Calculated properties

compound	space group	system	method	remark	result
(110) Ni<sub>3</sub>InAl<sub>2</sub> surface	P4/mmm	8.3 Å film	PBEsol	-	DOS within ~0.2 eV of E<sub>F</sub> 0.491 states/eV per atom
Ti<sub>2</sub>MnSeS<sub>5</sub>	Cm	-	r2SCAN+rVV10	-	magnetic moment per atom 0.33 μB/atom
InGa<sub>2</sub>Al<sub>3</sub>SbP<sub>5</sub>	R3	-	vdW-DF2	doubtful: it includes the strain energy of another functional's geometry	E<sub>f</sub> -0.45 eV/atom
Ba2MgSn6	P-3m1	(11-20) surface, 6.9 Å film	r2SCAN	-	electron work function 3.85 eV
Pt<sub>4</sub>Ni<sub>3</sub>Pd<sub>3</sub>Cu<sub>2</sub>	I4/mmm	-	EAM (force field)	-	speed of sound (shear waves, polycrystal) 1.929 km/s; θ<sub>D</sub> from elastic constants 272.8 K
MgHf2In3	Cmmm	(100) surface, 8.3 Å film	PBEsol	-	electron work function 4.13 eV
VCr<sub>3</sub>	P4/mmm	-	SG4	-	DOS within ~0.4 eV of E<sub>F</sub> 0.628 states/eV per atom
(110) V<sub>9</sub>Mo<sub>2</sub> surface	C2/m	7.9 Å film	PBEsol	-	DOS within ~0.2 eV of E<sub>F</sub> 1.302 states/eV per atom
NbVAl<sub>6</sub>	P4/mmm	neutral missing aluminum atom (next to 8 Al, 2 Nb and 2 V), 32-atom cell	HSE06	-	DOS within ~0.4 eV of E<sub>F</sub> 0.347 states/eV per atom
CdZn2Te3	Cc	Tl substituting for Cd, 1 in 6	LDA	doubtful: it includes the strain energy of another functional's geometry	energy of substitution 1.24 eV
(100) TaRuCu<sub>2</sub> surface	I4/mmm	9.1 Å film	r2SCAN	-	electron work function 4.51 eV
(101) Mg<sub>2</sub>Sc<sub>2</sub>Ir<sub>4</sub>B surface	I4/mmm	4.7 Å film	optB88-vdW	doubtful: it includes the strain energy of another functional's geometry	γ<sub>surf</sub> 1.67 J/m^2